Relaxed structures from a DFT study of C on O's site next to N on O's site in ZrO2 (P21/c); at a 3-fold site of O

They can include metastable forms, forms that only their symmetry keeps from distorting, and reference structures, such as a clean host or a free molecule. Many lattices were held, and may come from another functional. Learned potentials proposed many of the starting structures, and made any amorphous part.

A supercell with the defect (1 C, 1 N, 46 O and 24 Zr atoms, charge +1), relaxed in r2SCAN:
72
Lattice="-6.0151 5.2249 5.2704 -6.0151 -5.2249 5.2704 3.43 0 10.5114" pbc="T T T"
O -3.503 0.881 3.435
Zr -1.789 -0.172 3.747
Zr -4.677 -2.836 4.161
Zr -4.679 2.396 4.187
O -2.949 -1.726 4.482
O -1.089 1.292 5.142
O -5.788 -1.253 5.377
O -0.65 -1.239 5.405
O -5.779 3.95 5.405
O -3.913 1.692 6.044
O -3.981 -3.429 6.126
Zr -2.249 -2.385 6.409
Zr -2.19 2.812 6.41
Zr -5.151 0.203 6.727
Zr 0.097 0.239 6.763
O -3.427 -0.829 7.157
O -6.7 -3.853 7.787
O -6.607 1.32 7.825
O -1.442 1.3 7.757
O -1.046 -1.367 8.009
O -6.187 -1.308 8.012
O -6.252 3.908 8.02
O -9.515 0.88 8.718
O 0.822 0.875 8.695
N -3.948 1.575 8.697
O -4.394 -4.427 8.752
C -3.488 2.743 8.924
Zr -7.81 -0.258 9.018
Zr -2.517 -0.246 8.99
Zr 2.524 -0.218 8.993
Zr -5.532 -2.819 9.416
Zr -5.752 2.459 9.466
O -8.966 -1.76 9.738
O -3.836 -1.638 9.707
O -1.938 1.207 10.46
O -7.196 1.253 10.453
O -6.638 -1.276 10.633
O -1.454 -1.309 10.632
O -4.764 -3.463 11.318
O 0.359 1.736 11.321
O -4.811 1.786 11.298
Zr -3.044 -2.386 11.617
Zr -3.052 2.743 11.72
Zr -5.981 0.213 12.043
Zr -0.805 0.196 12.05
Zr -11.153 0.227 12.07
O -4.215 -0.851 12.321
O 0.901 -0.888 12.338
O -9.371 -0.803 12.262
O -4.209 4.332 12.284
O -2.395 -3.885 13.029
O -7.576 1.325 13.063
O -2.397 1.335 13.067
O -6.949 -1.306 13.234
O -1.913 -1.351 13.271
O -1.913 3.87 13.285
O -5.196 0.899 13.931
Zr -8.64 -0.305 14.195
Zr -3.512 -0.237 14.245
Zr -6.442 -2.833 14.673
Zr -6.409 2.347 14.694
O -4.712 -1.721 14.979
O -4.671 3.479 14.975
O -2.829 -3.956 15.66
O -7.97 1.225 15.67
O -2.841 1.263 15.673
O -7.657 -1.324 15.896
O -5.634 1.694 16.599
Zr -3.947 -2.395 16.881
Zr -3.936 2.83 16.877
Zr -6.873 0.205 17.313
O -5.136 -0.897 17.618

A supercell with the defect (1 C, 1 N, 46 O and 24 Zr atoms, charge +1), relaxed in HSE06:
72
Lattice="-6.0151 5.2249 5.2704 -6.0151 -5.2249 5.2704 3.43 0 10.5114" pbc="T T T"
O -3.491 0.903 3.414
Zr -1.794 -0.174 3.748
Zr -4.674 -2.837 4.16
Zr -4.675 2.393 4.193
O -2.964 -1.703 4.504
O -1.078 1.291 5.135
O -5.803 -1.254 5.383
O -0.655 -1.242 5.41
O -5.792 3.951 5.414
O -3.904 1.674 6.031
O -3.967 -3.445 6.104
Zr -2.252 -2.382 6.407
Zr -2.195 2.815 6.407
Zr -5.152 0.2 6.723
Zr 0.1 0.243 6.765
O -3.439 -0.839 7.175
O -6.689 -3.854 7.78
O -6.59 1.32 7.818
O -1.436 1.303 7.753
O -1.062 -1.366 8.016
O -6.203 -1.308 8.016
O -6.265 3.911 8.029
O -4.381 -4.407 8.732
O -9.504 0.899 8.697
O 0.832 0.894 8.674
N -3.947 1.584 8.701
C -3.483 2.747 8.924
Zr -7.817 -0.26 9.017
Zr -2.521 -0.246 8.991
Zr 2.52 -0.217 8.994
Zr -5.529 -2.82 9.416
Zr -5.747 2.458 9.465
O -3.842 -1.626 9.723
O -8.978 -1.742 9.759
O -7.185 1.255 10.445
O -1.926 1.206 10.454
O -6.65 -1.276 10.637
O -1.467 -1.31 10.637
O -4.754 -3.479 11.298
O 0.372 1.716 11.297
O -4.804 1.774 11.286
Zr -3.049 -2.384 11.613
Zr -3.06 2.742 11.726
Zr -5.98 0.215 12.044
Zr -11.148 0.231 12.075
Zr -0.801 0.199 12.051
O -4.227 -0.868 12.338
O -9.381 -0.817 12.279
O -4.221 4.318 12.303
O 0.885 -0.908 12.36
O -2.384 -3.887 13.021
O -7.563 1.325 13.056
O -2.386 1.334 13.059
O -6.958 -1.3 13.236
O -1.926 -1.35 13.276
O -1.927 3.87 13.294
O -5.184 0.919 13.911
Zr -8.641 -0.309 14.191
Zr -3.518 -0.238 14.241
Zr -6.442 -2.834 14.673
Zr -6.406 2.345 14.696
O -4.728 -1.7 14.999
O -4.683 3.498 14.995
O -2.816 -3.954 15.652
O -7.953 1.225 15.664
O -2.828 1.264 15.667
O -7.675 -1.327 15.902
O -5.621 1.674 16.578
Zr -3.955 -2.393 16.878
Zr -3.941 2.836 16.875
Zr -6.87 0.206 17.314
O -5.151 -0.919 17.64

A supercell with the defect (1 C, 1 N, 46 O and 24 Zr atoms, charge +1), relaxed in PBEsol:
72
Lattice="-6.0151 5.2249 5.2704 -6.0151 -5.2249 5.2704 3.43 0 10.5114" pbc="T T T"
O -3.494 0.893 3.428
Zr -1.788 -0.179 3.747
Zr -4.679 -2.844 4.161
Zr -4.681 2.39 4.191
O -2.959 -1.715 4.492
O -1.083 1.29 5.142
O -5.793 -1.254 5.378
O -0.65 -1.242 5.404
O -5.785 3.952 5.409
O -3.907 1.682 6.042
O -3.969 -3.444 6.111
Zr -2.25 -2.377 6.407
Zr -2.187 2.818 6.414
Zr -5.153 0.207 6.728
Zr 0.099 0.247 6.764
O -3.437 -0.841 7.168
O -6.7 -3.854 7.785
O -6.6 1.32 7.824
O -1.446 1.297 7.758
O -1.048 -1.37 8.009
O -6.193 -1.312 8.012
O -6.255 3.907 8.023
O -4.387 -4.415 8.741
O -9.504 0.891 8.706
O 0.825 0.885 8.686
N -3.941 1.575 8.69
C -3.47 2.741 8.924
Zr -7.809 -0.269 9.015
Zr -2.514 -0.255 8.991
Zr 2.521 -0.224 8.994
Zr -5.53 -2.826 9.418
Zr -5.755 2.455 9.466
O -3.839 -1.634 9.717
O -8.977 -1.749 9.755
O -7.191 1.253 10.446
O -1.942 1.207 10.459
O -6.643 -1.275 10.634
O -1.454 -1.307 10.634
O -4.754 -3.469 11.31
O 0.363 1.728 11.309
O -4.805 1.785 11.284
Zr -3.04 -2.375 11.619
Zr -3.05 2.75 11.721
Zr -5.985 0.224 12.039
Zr -11.159 0.235 12.073
Zr -0.806 0.206 12.052
O -4.222 -0.855 12.326
O -9.389 -0.823 12.281
O -4.218 4.323 12.299
O 0.892 -0.898 12.35
O -2.393 -3.883 13.029
O -7.574 1.324 13.058
O -2.391 1.337 13.066
O -6.946 -1.3 13.231
O -1.917 -1.351 13.273
O -1.917 3.871 13.289
O -5.188 0.911 13.918
Zr -8.636 -0.316 14.194
Zr -3.513 -0.243 14.244
Zr -6.454 -2.838 14.672
Zr -6.412 2.339 14.694
O -4.723 -1.711 14.986
O -4.681 3.487 14.986
O -2.827 -3.956 15.659
O -7.964 1.224 15.67
O -2.838 1.263 15.672
O -7.66 -1.323 15.9
O -5.625 1.683 16.589
Zr -3.948 -2.388 16.877
Zr -3.936 2.836 16.876
Zr -6.876 0.214 17.314
O -5.147 -0.909 17.629

A supercell with the defect (1 C, 1 N, 46 O and 24 Zr atoms, charge +1), relaxed in RPBE:
72
Lattice="-6.0151 5.2249 5.2704 -6.0151 -5.2249 5.2704 3.43 0 10.5114" pbc="T T T"
O -3.521 0.852 3.462
Zr -1.787 -0.174 3.748
Zr -4.679 -2.842 4.162
Zr -4.682 2.391 4.188
O -2.931 -1.755 4.456
O -1.099 1.29 5.146
O -5.773 -1.253 5.371
O -0.638 -1.234 5.402
O -5.767 3.951 5.402
O -3.922 1.708 6.061
O -3.993 -3.414 6.151
Zr -2.246 -2.386 6.41
Zr -2.185 2.814 6.41
Zr -5.152 0.207 6.73
Zr 0.099 0.242 6.763
O -3.414 -0.816 7.135
O -6.712 -3.849 7.793
O -6.614 1.322 7.831
O -1.45 1.3 7.758
O -1.03 -1.372 8.003
O -6.172 -1.309 8.01
O -6.241 3.905 8.016
O -9.53 0.856 8.743
O 0.806 0.85 8.722
N -3.949 1.565 8.708
O -4.412 -4.456 8.782
C -3.488 2.745 8.926
Zr -7.807 -0.259 9.017
Zr -2.511 -0.25 8.986
Zr 2.525 -0.223 8.994
Zr -5.533 -2.823 9.416
Zr -5.751 2.46 9.469
O -8.95 -1.783 9.712
O -3.827 -1.651 9.684
O -7.201 1.249 10.456
O -1.951 1.204 10.463
O -6.626 -1.272 10.629
O -1.44 -1.306 10.627
O -4.776 -3.439 11.341
O -4.82 1.804 11.315
O 0.34 1.766 11.35
Zr -3.038 -2.383 11.616
Zr -3.05 2.748 11.715
Zr -5.982 0.216 12.043
Zr -0.806 0.2 12.05
Zr -11.159 0.226 12.073
O -9.366 -0.793 12.247
O 0.92 -0.859 12.309
O -4.199 -0.827 12.296
O -4.192 4.354 12.258
O -2.408 -3.882 13.035
O -7.59 1.325 13.068
O -2.407 1.339 13.073
O -6.938 -1.311 13.231
O -1.899 -1.357 13.264
O -1.899 3.867 13.279
O -5.209 0.876 13.954
Zr -8.649 -0.315 14.198
Zr -3.506 -0.241 14.244
Zr -6.447 -2.834 14.673
Zr -6.413 2.341 14.694
O -4.695 -1.746 14.954
O -4.656 3.452 14.95
O -2.841 -3.962 15.668
O -7.984 1.222 15.674
O -2.854 1.259 15.679
O -7.646 -1.323 15.89
O -5.651 1.718 16.626
Zr -3.943 -2.39 16.88
Zr -3.934 2.831 16.878
Zr -6.878 0.206 17.313
O -5.118 -0.868 17.591
